Calculated properties

bare TiN(100), MoF6 adsorbed on a full inhibitor layer of acetic acid (bound by AcOH → C2H3O2* + ½ H2; 5.6 per nm²), less one molecule per cell,, 1.78 nm² cell | r2SCAN+rVV10 | shortest fluorine–titanium distance, from the molecule to the surface 1.98 angstrom | height of the precursor Mo atom above the topmost heavy atom of the undisturbed layer -0.5 angstrom | net QTAIM (Bader) charge of the adsorbed species -1.41 e